With DFT-r2SCAN, we obtain for amorphous Ti0.61Y0.23Mg0.16Ox (remark: a learned potential made the glass) a zero-frequency dielectric constant of 22.944.

With DFT-r2SCAN, we obtain for amorphous Si94Ge6 oxide (remark: a learned potential made the glass) a zero-frequency dielectric constant of 3.718.

Calculations on amorphous silicon aluminum oxynitride (Si0.71Al0.29O1.108N0.498) with DFT-r2SCAN (remark: a learned potential made the glass) yield a zero-frequency dielectric constant of 7.266.

With DFT-r2SCAN, we obtain for amorphous HfSiZrOx (Hf:Si:Zr = 39:38:23) (remark: a learned potential made the glass) a zero-frequency dielectric constant of 11.939.

With DFT-r2SCAN, we obtain for amorphous Ta0.57Ti0.33Si0.1Ox (remark: a learned potential made the glass) a zero-frequency dielectric constant of 17.108.

With DFT-r2SCAN, we obtain for amorphous Se0.52Ge0.3Te0.13S0.05 (remark: a learned potential made the glass) a zero-frequency dielectric constant of 10.025.

Calculations on amorphous Si53Ca23B16Y8 oxynitride with 39% N with DFT-r2SCAN (remark: a learned potential made the glass) yield a zero-frequency dielectric constant of 9.487.

Calculations on amorphous Nb0.16La0.14Te0.7Ox with DFT-r2SCAN (remark: a learned potential made the glass) yield a zero-frequency dielectric constant of 20.744.